Compound, Space group, Functional, Result
Cu1 Se4 V2, C2/m, r²SCAN, density 6.361 g/cm³; mean distance to the nearest neighbour 2.478 Å; lattice constant a 13.39 Å; lattice constant b 3.431 Å; lattice constant c 6.148 Å; β of the conventional cell 117.2 °
As3 B2 Ga1, P6_3mc, r²SCAN, density 5.298 g/cm³; mean distance to the nearest neighbour 2.139 Å; lattice constant a 3.564 Å; lattice constant c 18.01 Å; mean distance from the Ga site to its 4 nearest neighbours 2.342 Å
Al1 Mo5 W4, P4/mmm, r²SCAN, density 13.13 g/cm³; mean distance to the nearest neighbour 2.710 Å; lattice constant a 3.171 Å; lattice constant c 15.63 Å; mean distance from the Al site to its 8 nearest neighbours 2.750 Å
In1 La1 Pt4, Cmmm, r²SCAN, density 14.60 g/cm³; mean distance to the nearest neighbour 2.783 Å; lattice constant a 5.571 Å; lattice constant b 9.351 Å; lattice constant c 4.515 Å; mean distance from the Pt site to its first shell of neighbours 2.878 Å